{"compound": "bare Ru(0001)", "system": "reaction HfI4 → HfI3* + I* at a full inhibitor layer of butanal (bound by butanal → C4H7O* + ½ H2; 3.8 per nm²), less one molecule per cell,, 1.57 nm² cell, gas at 10 Pa", "method": "transition-state theory on rev-vdW-DF2//r2SCAN+rVV10", "remark": "not checked against measurements; from a constrained structure, not a true saddle; the inhibitors move aside, over an unknown barrier; with estimated vibrations", "log10(r_net / s⁻¹) per site at 150 °C, competing reactions neglected": 4.0, "log10(r_net / s⁻¹) per site at 250 °C, competing reactions neglected": 3.9, "log10(r_net / s⁻¹) per site at 350 °C, competing reactions neglected": 3.9}
{"compound": "bare W(110)", "system": "reaction Ru(C6H6)(chd) → C12H13Ru* + H* (by C-H scission; Ru(C6H6)(chd) = (benzene)(1,3-cyclohexadiene)ruthenium), 1.13 nm² cell, gas at 10 Pa", "method": "transition-state theory on optB88-vdW//r2SCAN+rVV10", "remark": "r2SCAN+rVV10 missed its lab check on sticking probabilities; crowded by its periodic images; the adsorbed molecule has a nearly broken bond", "log10(r_net / s⁻¹) per site at 150 °C, competing reactions neglected": -0.6, "log10(r_net / s⁻¹) per site at 250 °C, competing reactions neglected": 2.0, "log10(r_net / s⁻¹) per site at 350 °C, competing reactions neglected": 3.6, "log10(r_net / s⁻¹) per site at 450 °C, competing reactions neglected": 4.0}
{"compound": "bare Mo(110)", "system": "reaction Mo(NMe2)4 → Mo(NMe2)3* + NMe2* (Mo(NMe2)4 = tetrakis(dimethylamido)molybdenum) at a full inhibitor layer of aniline (bound by aniline → C6H6N* + ½ H2; 2.6 per nm²), 1.54 nm² cell, gas at 10 Pa", "method": "transition-state theory on rev-vdW-DF2//r2SCAN+rVV10", "remark": "not checked against measurements; a structure isn't fully relaxed; from a constrained structure, not a true saddle; the final products' energy is unknown; with estimated vibrations", "log10(r_net / s⁻¹) per site at 150 °C, competing reactions neglected": -48.2, "log10(r_net / s⁻¹) per site at 250 °C, competing reactions neglected": -40.1, "log10(r_net / s⁻¹) per site at 350 °C, competing reactions neglected": -34.5}
{"compound": "bare (100) face of TiN", "system": "reaction [CH3S]* + Ru(EtCp)2 → EtCp* + [CH3S]Ru(EtCp) (Ru(EtCp)2 = bis(ethylcyclopentadienyl)ruthenium) at a full inhibitor layer of methanethiol (bound by MeSH → CH3S* + ½ H2; 6.2 per nm²), less one molecule per cell,, supercell area 1.78 nm², p_gas = 10 Pa", "method": "transition-state theory on r2SCAN+rVV10", "remark": "not checked against measurements; no saddle was found; the products lie above the transition state; with estimated vibrations", "log10(r_net / s⁻¹) per site at 150 °C, competing reactions neglected": -43.5, "log10(r_net / s⁻¹) per site at 250 °C, competing reactions neglected": -34.6, "log10(r_net / s⁻¹) per site at 350 °C, competing reactions neglected": -28.6}
{"compound": "amorphous SiO2 with 4.1 OH per nm²", "system": "reaction O-H* + RuO4 → O-RuO3(OH)* at a full inhibitor layer of butyltrihydroxysilane (bound by Si(nBu)(OH)3 + H* → SiC4H11O2* + H2O; 2.8 per nm²), less one molecule per cell,, 1.45 nm² cell, gas at 10 Pa", "method": "transition-state theory on HSE06-D3(BJ)//r2SCAN+rVV10", "remark": "not checked against measurements; one patch of a glass that a learned potential made; the product can fall back, so it assumes a further step that takes 1 s; the slab has a lower form; with estimated vibrations", "log10(r_net / s⁻¹) per site at 150 °C, competing reactions neglected": -20.0, "log10(r_net / s⁻¹) per site at 250 °C, competing reactions neglected": -18.5, "log10(r_net / s⁻¹) per site at 350 °C, competing reactions neglected": -17.5}
{"compound": "a-Al₂O₃ with an OH site density of 7.2 sites/nm²", "system": "reaction Mo(CO)6 → Mo(CO)5* + CO at a full inhibitor layer of (dimethylamino)dimethyl(octyl)silane (bound by SiMe2(nOct)(NMe2) + H* → SiC10H23* + C2H7N; 2.7 per nm²), less one molecule per cell,, supercell area 1.11 nm², p_gas = 10 Pa", "method": "transition-state theory on ωB97M-V//r2SCAN+rVV10", "remark": "not checked against measurements; an unconfirmed saddle; one patch of a glass that a learned potential made; the separated products may be too high; the slab has a lower form; with estimated vibrations", "log10(r_net / s⁻¹) per site at 150 °C, competing reactions neglected": -14.6, "log10(r_net / s⁻¹) per site at 250 °C, competing reactions neglected": -11.9, "log10(r_net / s⁻¹) per site at 350 °C, competing reactions neglected": -10.0}
{"compound": "OH- and NH-terminated β-Si₃N₄(0001) (6.0 OH/nm², 6.0 NH/nm²)", "system": "reaction O-H* + MoO2(acac)2 → O-MoO2(acac)* + Hacac (MoO2(acac)2 = bis(acetylacetonato)dioxomolybdenum), supercell area 1.50 nm², p_gas = 10 Pa", "method": "transition-state theory on ωB97M-V//r2SCAN+rVV10", "remark": "r2SCAN+rVV10 missed its lab check on sticking probabilities; the slab has a lower form", "log10(r_net / s⁻¹) per site at 150 °C, competing reactions neglected": 4.0, "log10(r_net / s⁻¹) per site at 250 °C, competing reactions neglected": 3.3, "log10(r_net / s⁻¹) per site at 350 °C, competing reactions neglected": 2.4, "log10(r_net / s⁻¹) per site at 450 °C, competing reactions neglected": 1.6}
{"compound": "bare Cu(100)", "system": "reaction aniline → NHPh* + H* (by N-H scission), 1.01 nm² cell, gas at 10 Pa", "method": "transition-state theory on optB88-vdW//r2SCAN+rVV10", "remark": "r2SCAN+rVV10 missed its lab check on sticking probabilities; assumes that the H is carried off", "log10(r_net / s⁻¹) per site at 150 °C, competing reactions neglected": -2.2, "log10(r_net / s⁻¹) per site at 250 °C, competing reactions neglected": -1.9, "log10(r_net / s⁻¹) per site at 350 °C, competing reactions neglected": -1.7, "log10(r_net / s⁻¹) per site at 450 °C, competing reactions neglected": -1.5}
{"compound": "a-HfO₂ with an OH site density of 6.7 sites/nm²", "system": "reaction [C4H9S]* + HfCl4 → Cl* + [C4H9S]HfCl3 at a full inhibitor layer of butanethiol (bound by BuSH + OH* → C4H9S* + H2O; 3.3 per nm²), less one molecule per cell,, supercell area 1.19 nm², p_gas = 10 Pa", "method": "transition-state theory on ωB97M-V//r2SCAN+rVV10", "remark": "not checked against measurements; from a constrained structure, not a true saddle; one patch of a glass that a learned potential made; the constraint may raise the top; the separated products may be too high; with estimated vibrations", "log10(r_net / s⁻¹) per site at 150 °C, competing reactions neglected": -9.4, "log10(r_net / s⁻¹) per site at 250 °C, competing reactions neglected": -3.9, "log10(r_net / s⁻¹) per site at 350 °C, competing reactions neglected": -0.1}
{"compound": "AlN(0001) with three NH₂ and one NH₃ per four surface Al atoms", "system": "reaction N-H* + HfCp2Cl2 → N-Hf(C5H5)2Cl* + HCl (HfCp2Cl2 = dichlorobis(cyclopentadienyl)hafnium), supercell area 1.00 nm², p_gas = 10 Pa", "method": "transition-state theory on ωB97M-V//r2SCAN+rVV10", "remark": "r2SCAN+rVV10 missed its lab check on sticking probabilities; a higher saddle may lie on the way; an upper limit; crowded by its periodic images; the polar slab has an unscreened field", "log10(r_net / s⁻¹) per site at 150 °C, competing reactions neglected": -14.9, "log10(r_net / s⁻¹) per site at 250 °C, competing reactions neglected": -12.3, "log10(r_net / s⁻¹) per site at 350 °C, competing reactions neglected": -10.5, "log10(r_net / s⁻¹) per site at 450 °C, competing reactions neglected": -9.2}
{"compound": "a-TiO₂ with an OH site density of 4.1 sites/nm²", "system": "reaction O-H* + MoO2Cl2 → O-MoO2Cl* + HCl at a full inhibitor layer of butanethiol (bound by BuSH + OH* → C4H9S* + H2O; 2.7 per nm²), less one molecule per cell,, supercell area 1.46 nm², p_gas = 10 Pa", "method": "transition-state theory on r2SCAN+rVV10", "remark": "not checked against measurements; one patch of a glass that a learned potential made; with estimated vibrations", "log10(r_net / s⁻¹) per site at 250 °C, competing reactions neglected": 1.9, "log10(r_net / s⁻¹) per site at 400 °C, competing reactions neglected": 2.0, "log10(r_net / s⁻¹) per site at 550 °C, competing reactions neglected": 1.5}
{"compound": "clean Co(0001)", "system": "reaction Mo(MeCp)(CO)2(NO) → Mo(MeCp)(CO)2* + NO* (Mo(MeCp)(CO)2(NO) = dicarbonyl(methylcyclopentadienyl)(nitrosyl)molybdenum), supercell area 0.84 nm², p_gas = 10 Pa", "method": "transition-state theory on rev-vdW-DF2//r2SCAN+rVV10", "remark": "this method missed its lab check on sticking probabilities; a higher saddle may lie on the way; other bonds change too; the product can fall back, so it assumes a further step that takes 1 s; with estimated vibrations", "log10(r_net / s⁻¹) per site at 150 °C, competing reactions neglected": 3.1, "log10(r_net / s⁻¹) per site at 250 °C, competing reactions neglected": 2.7, "log10(r_net / s⁻¹) per site at 350 °C, competing reactions neglected": 2.4, "log10(r_net / s⁻¹) per site at 450 °C, competing reactions neglected": 2.2}
{"compound": "Si(100)-(2×1), with one H on each dimer atom", "system": "reaction Si-H* + MoO2Cl2 → Si-MoO2Cl* + HCl at a full inhibitor layer of butylphosphonic acid (bound by BuPO3H2 + H* → PC4H10O3* + H2; 5.1 per nm²), less one molecule per cell,, 1.18 nm² cell, gas at 10 Pa", "method": "transition-state theory on optB88-vdW//r2SCAN+rVV10", "remark": "not checked against measurements; a higher saddle may lie on the way; from a constrained structure, not a true saddle; the separated products may be too high; the true top may be higher; with estimated vibrations", "log10(r_net / s⁻¹) per site at 250 °C, competing reactions neglected": -19.8, "log10(r_net / s⁻¹) per site at 400 °C, competing reactions neglected": -15.3, "log10(r_net / s⁻¹) per site at 550 °C, competing reactions neglected": -12.4}